First-principles data

compound  case  method  remark  segregation energy from a substitutional site in bulk Mo (negative if bound) (most stable site) [eV]
yttrium solute at the Σ5 (210)[001] coincidence-site-lattice symmetric tilt boundary in bcc molybdenum  solute concentration at the boundary of 1 atom/0.89 nm²  RPBE  the same calculation in r2SCAN missed its lab check  -1.42
palladium at the coincidence-lattice interface of molybdenum (110) with the (0001) face of β-phase Si3N4  area per solute 1.05 nm², supercell with 15:2 surface cells, rotation angle 19.5°, in-plane strains in Si3N4 of 3.6% and 1.5%  r²SCAN  not checked against measurements; an idealized interface, with no sites tried inside the Si3N4  -1.78